Calculated properties

CaZnAl (C2/m), neutral interstitial oxygen (O_i), 36-atom cell, chemical potentials of the pure elements by HSE06 hybrid DFT (remark: doubtful: it includes the strain energy of another functional's geometry) → formation energy -3.89 eV
Mg3Hf2TiN6 (C2/m), neutral Mg-on-Hf antisite, 36-atom cell, from the pure elements by MACE-MPA-0+D3(BJ) (machine-learned potential) → formation energy 3.82 eV